DFT results

According to DFT-LDA, Sc2Ir (I4/mmm, no. 139) has a density of states within about 0.2 eV of the Fermi energy of 1.065 states/eV per atom and a Fermi-surface average of vF of 2.909 10⁵ m/s.
According to BEEF-vdW, CdSn3Se4 (P4/mmm) (+3% shear strain between [100] and [001]) has a density of states within about 0.2 eV of the Fermi energy of 0.088 states/eV per atom, a strain energy per atom of 1.294 meV/atom and a shear stress of 0.498 GPa.
According to BLYP, TaRu3RhAl3 (Amm2, no. 38) has a density of states within about 0.2 eV of the Fermi energy of 0.320 states/eV per atom.
At the GGA-PBEsol level, ZrNbSe4 (I-4m2, no. 119) (ε = -1.5% along [001], all other strain components zero) shows a density of states within about 0.2 eV of the Fermi energy of 0.378 states/eV per atom, an isotropically averaged Drude plasma energy of 3.142 eV, an in-plane Drude plasma frequency of 3.407 eV, a (ρλ)_avg over directions of 24.49 10⁻¹⁶ Ω m², an in-plane ρλ product of 20.98 10⁻¹⁶ Ω m² and a ρ × λ parallel to the c axis of 36.78 10⁻¹⁶ Ω m².
At the DFT-LDA level, BaPt2Zn2 (I4/mmm) shows a density of states within about 0.2 eV of the Fermi energy of 0.381 states/eV per atom.
According to LAK, kagome FeGe ((10-10) plane strained biaxially by -1.5%) has a density of states within about 0.2 eV of the Fermi energy of 0.454 states/eV per atom, a near-EF spin polarization of 1.47 % and a highest spin magnetic moment among all atomic sites of 2.485 μB. Experimentally, unstrained FeGe (hexagonal, P6/mmm) has an ordered moment of 1.67 μB (for Fe, 4.2 K).
According to GGA-PBEsol, Ca2Ga3Al (Cm, no. 8) has a density of states within about 0.2 eV of the Fermi energy of 0.351 states/eV per atom, a polycrystalline shear modulus in the Voigt-Reuss-Hill approximation of 36.85 GPa, a modulus of elasticity (Hill average) of 90.49 GPa, an isotropically averaged Drude plasma energy of 3.490 eV, a (ρλ)_avg over directions of 23.47 10⁻¹⁶ Ω m² and a Poisson's ratio (Hill) of 0.228.
At the r²SCAN+rVV10 level, NiGaSn (F-43m, no. 216) shows a density of states within about 0.2 eV of the Fermi energy of 0.312 states/eV per atom, a Fermi-surface average of vF of 10.47 10⁵ m/s, an isotropically averaged Drude plasma energy of 7.403 eV and a (ρλ)_avg over directions of 9.820 10⁻¹⁶ Ω m².
According to HSE, Al3Y (Pm-3m) (on the lattice of Mg3Y) has a density of states within about 0.2 eV of the Fermi energy of 0.577 states/eV per atom.
At the GGA-PBEsol level, MoNi2 (P6/mmm, no. 191) shows a density of states within about 0.2 eV of the Fermi energy of 0.886 states/eV per atom, a Fermi-surface average of vF of 3.938 10⁵ m/s, a polycrystalline shear modulus in the Voigt-Reuss-Hill approximation of 105.3 GPa, a modulus of elasticity (Hill average) of 278.4 GPa, an elastic stiffness coefficient c11 of 438.3 GPa and an elastic stiffness coefficient c12 of 209.7 GPa.
At the HISS level, Ti3Ni2Ga (P4/mmm, no. 123) shows a density of states within about 0.2 eV of the Fermi energy of 0.532 states/eV per atom.
According to HSE, ScZrRuFe (F-43m, no. 216) has a density of states within about 0.2 eV of the Fermi energy of 0.391 states/eV per atom, a Fermi-surface average of vF of 7.098 10⁵ m/s, a polycrystalline shear modulus in the Voigt-Reuss-Hill approximation of 92.09 GPa, a modulus of elasticity (Hill average) of 232.2 GPa, an elastic stiffness coefficient c11 of 318.0 GPa and an elastic stiffness coefficient c12 of 83.42 GPa.
According to LDA (VWN), Nb2InC (R-3m) (on the lattice of Zr2InC) has a density of states within about 0.2 eV of the Fermi energy of 0.740 states/eV per atom and a Fermi-surface average of vF of 3.508 10⁵ m/s.
According to LDA (VWN), Hf2WAl3 (R-3m, no. 166) (+1.5% uniaxial deformation along [0001]) has a density of states within about 0.2 eV of the Fermi energy of 0.676 states/eV per atom.
According to LDA (VWN), Hf2W3CN4 (P3m1, no. 156) has a density of states within about 0.2 eV of the Fermi energy of 0.355 states/eV per atom.
According to r²SCAN+rVV10, NiCu5 (P-6m2, no. 187) has a density of states within about 0.2 eV of the Fermi energy of 0.443 states/eV per atom, an isotropically averaged Drude plasma energy of 7.043 eV, an in-plane Drude plasma frequency of 7.490 eV, a free-carrier plasma energy in the c direction of 6.051 eV, a (ρλ)_avg over directions of 7.213 10⁻¹⁶ Ω m² and an in-plane ρλ product of 6.146 10⁻¹⁶ Ω m².